First-principles data

Co-Cu-In compound Co$_{4}$CuIn (space group F$\bar{4}$3m)
functional: LDA
remark: doubtful
heat of formation: 0.22 eV atom⁻¹

MoP$_{2}$ (molybdenum phosphide) (space group C2/m)
functional: vdW-DF-cx
heat of formation: -0.58 eV atom⁻¹

Mg$_{2}$Hf$_{7}$O$_{16}$ (magnesium hafnium oxide) (space group R$\bar{3}$)
functional: PBEsol
heat of formation: -3.45 eV atom⁻¹

Al3 B5 N5 P3 (space group P3m1)
functional: PET-MAD-S 1.6 (machine-learned potential)
remark: doubtful: it includes the strain energy of another functional's geometry
heat of formation: -0.27 eV atom⁻¹

Pt-Zn-Al compound Pt$_{4}$Zn$_{3}$Al (space group I4/mmm)
functional: optB86b-vdW
heat of formation: -0.68 eV atom⁻¹

BaAg$_{2}$MnS$_{4}$ (barium silver manganese sulfide) (space group I222)
functional: optB88-vdW
remark: doubtful: it includes the strain energy of another functional's geometry
heat of formation: -0.94 eV atom⁻¹

Pd3Tl2SeS (space group R3m)
functional: r2SCAN
heat of formation: -0.42 eV atom⁻¹

RbCuCaS$_{2}$ (rubidium copper calcium sulfide) (space group Cmme)
functional: TM
heat of formation: -1.19 eV atom⁻¹

BeCd$_{6}$S$_{7}$ (beryllium cadmium sulfide) (space group R3)
functional: PBEsol
heat of formation: -0.69 eV atom⁻¹

Ag-Cu compound Ag$_{7}$Cu (space group Fmmm)
functional: PET-OMat-S (machine-learned potential)
heat of formation: 0.04 eV atom⁻¹

Ni$_{3}$PdTe$_{8}$ (nickel palladium telluride) (space group C2/m)
functional: PBEsol
heat of formation: -0.29 eV atom⁻¹

Y$_{6}$IrS$_{12}$ (yttrium iridium sulfide) (space group R$\bar{3}$)
functional: PBEsol
heat of formation: -1.60 eV atom⁻¹

SrGe2P2 (space group R-3m)
functional: r²SCAN+rVV10
heat of formation: -0.47 eV atom⁻¹

Ti-Nb-Rh-Pb compound TiNbRh$_{6}$Pb$_{4}$ (space group Cmmm)
functional: r²SCAN+SOC
remark: doubtful: it includes the strain energy of another functional's geometry
heat of formation: -0.16 eV atom⁻¹

Ca4Mg2As2BiSb (space group Cm)
functional: mBEEF
remark: doubtful: it includes the strain energy of another functional's geometry
heat of formation: -1.02 eV atom⁻¹

Zr$_{3}$CrIn$_{2}$C$_{2}$ (zirconium chromium indium carbide) (space group P3m1)
functional: r²SCAN+rVV10
heat of formation: -0.63 eV atom⁻¹